DFT results

| formula | space group | theory | result | measured |
|---|---|---|---|---|
| tetragonal AlPO$_4$ | I$\bar{4}$, No. 82 | HSE | calculated min. direct gap 7.64 eV; calculated band gap in the presence of spin-orbit coupling 7.64 eV | AlPO4 (phase not stated): optical gap 8.1 eV |
| orthorhombic La$_2$CN$_3$I | Cmmm, No. 65 | r²SCAN | hole mass parallel to the c-axis 0.77 m_0; b-axis hole effective mass 2.7 m_0; a-axis hole effective mass 4.8 m_0 | - |
| orthorhombic ordered Hg$_{0.5}$Zn$_{0.5}$S | Pmn2$_1$, No. 31 | r²SCAN shifted to the HSE06 gap | RI (long-wavelength limit) 2.53; optical dielectric constant 6.41; index of refraction n for 589 nm light 2.76; Δn(λ → ∞) 0.080; birefringence Δn at 589 nm 0.197; direct optical absorption onset E$_{onset}$ at 1 μm⁻¹ 1.60 eV | - |
| monoclinic ZrCrAgS$_4$ | P2, No. 3 | r²SCAN | valence-band hole effective mass at an angle of 20° to c 0.53 m_0; hole mass 20° off the bc-plane normal 0.63 m_0; b-axis hole effective mass 2.3 m_0 | - |
| tetragonal GaRh$_4$Sc$_5$ | P4/mmm, No. 123 | r²SCAN | shear modulus 57.4 GPa; Young's modulus (Y) 150 GPa; Poisson ratio (ν) 0.31; D$_{calc}$ 6.91 g/cc; bulk modulus −V(∂P/∂V) 132 GPa; universal anisotropy factor A$_U$ 0.05 | - |
| tetragonal InZnHfSc | P4mm, No. 99 | r²SCAN | d ln M/d ln V 1.65; bulk modulus −V(∂P/∂V) 93.1 GPa | - |
| tetragonal Au$_4$AgBa$_2$Ge$_3$ | P$\bar{4}$m2, No. 115 | r²SCAN | ε$_2$^inter(0.5 eV) 70; ε$_2$^inter(0.75 eV) 38; ε$_2$^inter(1 eV) 21; ε$_2$^inter(1.25 eV) 14; ε$_2$^inter(1.5 eV) 16; ε$_2$^inter(2 eV) 20 | - |
| monoclinic TiGaAcO$_5$ | C2/c, No. 15 | r²SCAN shifted to the HSE06 gap | direct optical absorption onset E$_{onset}$ at 1 μm⁻¹ 4.66 eV; calculated energy difference ΔE (absorption onset minus band gap) 0.18 eV; direct optical absorption onset E$_{onset}$ at 10 μm⁻¹ 4.91 eV; direct absorption coefficient at 589 nm 0.00 per μm; photovoltaic efficiency limit of a 0.5 μm film from direct optical transitions 0.0 % | - |